Calculated properties

According to WC, cubic V4Cu3CaO12 [Im-3] has a calculated VBM–CBM gap of 0.00 eV.